With r2SCAN+rVV10, we obtain for the reaction Mn(PF3)2* + 2 Cl* → Mn vacancy + MnCl2(PF3)2(g) at a top Mn atom (originally bonded to 5 Cl) on MnCl2(10-14) surface (1.58 nm² cell) (remark: not checked against measurements; a state may be metastable) an E_des(etch product) of 2.26 eV.